Simulation summary

PBEsol run on alpha-titanium monoxide(010) (C2/m), 6.2 Å slab finished: density of electronic states g(E) within roughly 0.2 eV on either side of the Fermi level = 0.407 states/eV per atom
PBEsol run on Sn3CuAu2(10-10) (P-3m1), 3.7 Å slab (remark: doubtful) finished: density of electronic states g(E) within roughly 0.2 eV on either side of the Fermi level = 0.587 states/eV per atom